Crystal; Symmetry; Case; Theory; Remark; Surface formation energy [J/m^2]
Lu₂HgO₄; C2/m; (111) slab; r²SCAN; -; 0.85
GaTiTaO₆; Pna2₁; (112) slab; r²SCAN; -; 1.26
Ti₃PbN; Cmcm; (010) slab; r²SCAN; -; 1.36
Rb₅O₂F; Cmcm; (023) slab; r²SCAN; perhaps lowered by a distortion; 0.21
Fe₁₃Zn₃; Pm3̄m; (310) slab; r²SCAN; -; 2.24
Mn₃Fe; Immm; (112) slab; r²SCAN; -; 1.99
Nd2Rh4Sn3; Cmce; (111) surface; r²SCAN; -; 1.18
Ba₆Mg₂₃; Fm3̄m; (100) slab; r²SCAN; -; 0.58
Sr₃Zr₂O₇; I4/mmm; (101) slab; r²SCAN; perhaps lowered by a distortion; 1.02
Al10Si2O19; Pm; (001) surface; r²SCAN; -; 1.25
A15 Zr₃Au; -; (100) slab; r²SCAN; -; 1.87
HgNiF₆; R3̄; (112̄6) slab, ISPIN = 1; r2SCAN+U; perhaps lowered by a distortion; 0.41
RbIO2F2; Pca21; (100) surface; r2SCAN+rVV10; -; 0.33
Zr4AlC2; Cmcm; (130) surface; r²SCAN; -; 1.78
Ga₂AlAsTe₃; Cm; (001) slab; r²SCAN; may be polar; 0.46
marcasite FeTe2; Pnnm; (010) surface, no spin; r²SCAN; -; 0.95